{"formula": "TaC", "sg": "Fm-3m", "case": "Al migration by the vacancy mechanism, on C's site, paired with a vacancy of C", "xc": "r2SCAN", "remark": "this method missed its lab check", "activation energy of diffusion at a fixed vacancy concentration [eV]": 2.11}
{"formula": "NiAl", "sg": "Pm3̄m, No. 221", "case": "vacancy-mediated migration of silver, on Ni's site, paired with a vacancy of Ni", "xc": "PBEsol on r²SCAN geometries", "remark": "the same calculation in r2SCAN missed its lab check; an upper bound", "activation energy of diffusion at a fixed vacancy concentration [eV]": 2.57}